Q: What does DFT-r2SCAN give for VCr2B2 (space group P4/mbm)?
A: The resistivity times mean free path along worst axis is 9.68 ×10⁻¹⁶ Ω m².

Q: What does DFT-r2SCAN give for MnFe5 (space group Amm2)?
A: The resistivity times mean free path along worst axis is 9.98 ×10⁻¹⁶ Ω m² and the spin polarisation of current is 65 %.

Task: estimate the DFT-r2SCAN result for LaAl2 (space group Imma).
Answer: resistivity times mean free path along worst axis 23.5 ×10⁻¹⁶ Ω m² and spin polarisation of current 13 %

Task: estimate the DFT-r2SCAN result for Sc11Pd4Al9 (space group Cmmm).
Answer: resistivity times mean free path along worst axis 54.1 ×10⁻¹⁶ Ω m²

Task: estimate the DFT-r2SCAN result for Y2Rh5B2Sb (space group P4/mbm).
Answer: resistivity times mean free path along worst axis 58.8 ×10⁻¹⁶ Ω m²

Task: estimate the DFT-r2SCAN result for Hf3MoAl8 (space group R3m).
Answer: resistivity times mean free path along worst axis 22.5 ×10⁻¹⁶ Ω m²

Task: estimate the r²SCAN+rVV10 result for LaSn3Se6 (space group P2_1/m).
Answer: resistivity times mean free path along worst axis 164 ×10⁻¹⁶ Ω m²

Q: What does DFT-r2SCAN give for Mg5Pd4Au (space group P4/mmm)?
A: The resistivity times mean free path along worst axis is 12.4 ×10⁻¹⁶ Ω m².

Task: estimate the DFT-r2SCAN result for Zr3Co2 (space group C2/m).
Answer: resistivity times mean free path along worst axis 31.5 ×10⁻¹⁶ Ω m² and spin polarisation of current 12 %

Task: estimate the DFT-r2SCAN result for Ti3BiN (space group Cmcm).
Answer: resistivity times mean free path along worst axis 27.8 ×10⁻¹⁶ Ω m²

Task: estimate the DFT-r2SCAN result for BaSrPt2Ga2 (space group P-3m1).
Answer: resistivity times mean free path along worst axis 34.5 ×10⁻¹⁶ Ω m²

Task: estimate the DFT-r2SCAN result for Ba6AgAu2N (space group R3).
Answer: resistivity times mean free path along worst axis 81.3 ×10⁻¹⁶ Ω m²